We ran ωB97X-D3(BJ) on gaseous TiF4(NH3)⁻ (doublet, anion of: amminetetrafluorotitanium) and found that its max. bond angle F-Ti-N is 176 degrees.